Calculated properties

VF4 (Pbam, no. 55)
functional: hybrid DFT (HSE06)
largest sphere-integrated V moment magnitude: 0.76 Bohr magnetons

Ga2Au2Sr (I4/mmm, no. 139)
functional: DFT (r2SCAN)
first-neighbor distance r(Ga–Ga): 2.58 angstrom
d_NN(Au–Ga): 2.62 angstrom
d_NN(Sr–Au): 3.44 angstrom